Task: estimate the DFT-r2SCAN result for SrRhO₂ [Cmcm, no. 63].
Answer: interband ε2 at 3 eV 1.8 and interband ε2 at 5 eV 3.3

Task: estimate the DFT-r2SCAN result for Ti₂Ga₂Al [Cmc2₁, no. 36].
Answer: interband ε2 at 0.5 eV 68, interband ε2 at 0.75 eV 47, interband ε2 at 1 eV 36, interband ε2 at 1.25 eV 32, interband ε2 at 1.5 eV 27 and interband ε2 at 2 eV 19

Q: What does DFT-r2SCAN give for ScHfIn [I4mm, no. 107]?
A: The interband ε2 at 0.5 eV is 22, the interband ε2 at 0.75 eV is 31, the interband ε2 at 1 eV is 27, the interband ε2 at 1.25 eV is 23, the interband ε2 at 1.5 eV is 22 and the interband ε2 at 2 eV is 20.

Q: What does DFT-r2SCAN give for TiNiZn₃ [Pm3̄m, no. 221]?
A: The interband ε2 at 0.5 eV is 66, the interband ε2 at 0.75 eV is 54, the interband ε2 at 1 eV is 46, the interband ε2 at 1.25 eV is 37, the interband ε2 at 1.5 eV is 22 and the interband ε2 at 2 eV is 16.

Task: estimate the DFT-r2SCAN result for Nb₃Ag [Cmmm, no. 65].
Answer: interband ε2 at 3 eV 16 and interband ε2 at 5 eV 13

Q: What does DFT-r2SCAN give for Y₆Al₂C [Fm3̄m, no. 225]?
A: The interband ε2 at 0.5 eV is 22, the interband ε2 at 0.75 eV is 41, the interband ε2 at 1 eV is 17, the interband ε2 at 1.25 eV is 30, the interband ε2 at 1.5 eV is 20 and the interband ε2 at 2 eV is 15.

Task: estimate the DFT-r2SCAN result for YScMgRu [P4mm].
Answer: interband ε2 at 3 eV 11 and interband ε2 at 5 eV 6.9

Task: estimate the DFT-r2SCAN result for MgFe₆P₄ [P6̄m2, no. 187].
Answer: interband ε2 at 3 eV 14 and interband ε2 at 5 eV 8.7

Q: What does DFT-r2SCAN give for Ti₂WFe [P4/mmm, no. 123]?
A: The interband ε2 at 0.5 eV is 95, the interband ε2 at 0.75 eV is 63, the interband ε2 at 1 eV is 48, the interband ε2 at 1.25 eV is 32, the interband ε2 at 1.5 eV is 26 and the interband ε2 at 2 eV is 18.

Task: estimate the DFT-r2SCAN result for LaAu5Al2 [Immm].
Answer: interband ε2 at 3 eV 7.7 and interband ε2 at 5 eV 6.5

Q: What does DFT-r2SCAN give for LaPdScSe₃ [P2₁/m, no. 11]?
A: The interband ε2 at 3 eV is 11 and the interband ε2 at 5 eV is 8.5.

Task: estimate the DFT-r2SCAN result for Mg₂Zn₃Al [R3̄m, no. 166].
Answer: interband ε2 at 0.5 eV 125, interband ε2 at 0.75 eV 112, interband ε2 at 1 eV 79, interband ε2 at 1.25 eV 48, interband ε2 at 1.5 eV 44 and interband ε2 at 2 eV 26

Q: What does r2SCAN+rVV10 give for SrScSb [P4/nmm, no. 129]?
A: The interband ε2 at 0.5 eV is 12, the interband ε2 at 0.75 eV is 13, the interband ε2 at 1 eV is 12, the interband ε2 at 1.25 eV is 12, the interband ε2 at 1.5 eV is 11 and the interband ε2 at 2 eV is 5.5.

Task: estimate the DFT-r2SCAN result for Zr₆AuBi [Pm3̄, no. 200].
Answer: interband ε2 at 3 eV 9.9 and interband ε2 at 5 eV 7.8

Q: What does DFT-r2SCAN give for ZrPS [P4/nmm, no. 129]?
A: The interband ε2 at 0.5 eV is 18, the interband ε2 at 0.75 eV is 8.4, the interband ε2 at 1 eV is 9.3, the interband ε2 at 1.25 eV is 12, the interband ε2 at 1.5 eV is 14 and the interband ε2 at 2 eV is 11.

Task: estimate the DFT-r2SCAN result for Sc₃Hf₃TaN₈ [R3̄m, no. 166].
Answer: interband ε2 at 0.5 eV 2.6, interband ε2 at 0.75 eV 1.0, interband ε2 at 1 eV 4.6, interband ε2 at 1.25 eV 3.1, interband ε2 at 1.5 eV 1.2 and interband ε2 at 2 eV 0.45

Q: What does DFT-r2SCAN give for Nb₂Ga [P4₂/mnm, no. 136]?
A: The interband ε2 at 0.5 eV is 112, the interband ε2 at 0.75 eV is 89, the interband ε2 at 1 eV is 60, the interband ε2 at 1.25 eV is 42, the interband ε2 at 1.5 eV is 36 and the interband ε2 at 2 eV is 25.

Q: What does DFT-r2SCAN give for CaPtAl [Pnma, no. 62]?
A: The interband ε2 at 3 eV is 11 and the interband ε2 at 5 eV is 5.1.

Q: What does DFT-r2SCAN give for Y₆Pd₂Ag [Immm, no. 71]?
A: The interband ε2 at 0.5 eV is 57, the interband ε2 at 0.75 eV is 48, the interband ε2 at 1 eV is 41, the interband ε2 at 1.25 eV is 32, the interband ε2 at 1.5 eV is 24 and the interband ε2 at 2 eV is 18.

Q: What does DFT-r2SCAN give for TaWAl₂ [Pm, no. 6]?
A: The interband ε2 at 0.5 eV is 19, the interband ε2 at 0.75 eV is 29, the interband ε2 at 1 eV is 25, the interband ε2 at 1.25 eV is 27, the interband ε2 at 1.5 eV is 28 and the interband ε2 at 2 eV is 24.

Q: What does DFT-r2SCAN give for BaSc₄In₅ [P4/mmm, no. 123]?
A: The interband ε2 at 3 eV is 12 and the interband ε2 at 5 eV is 9.9.

Q: What does DFT-r2SCAN give for Nb₄BSe₅ [C2/m, no. 12]?
A: The interband ε2 at 0.5 eV is 14, the interband ε2 at 0.75 eV is 7.6, the interband ε2 at 1 eV is 8.7, the interband ε2 at 1.25 eV is 14, the interband ε2 at 1.5 eV is 18 and the interband ε2 at 2 eV is 17.

Task: estimate the DFT-r2SCAN result for TiTaInC [P6̄m2, no. 187].
Answer: interband ε2 at 0.5 eV 35, interband ε2 at 0.75 eV 41, interband ε2 at 1 eV 32, interband ε2 at 1.25 eV 28, interband ε2 at 1.5 eV 25 and interband ε2 at 2 eV 16

Task: estimate the DFT-r2SCAN result for LaMgZn₁₀ [Pmmm, no. 47].
Answer: interband ε2 at 3 eV 15 and interband ε2 at 5 eV 4.5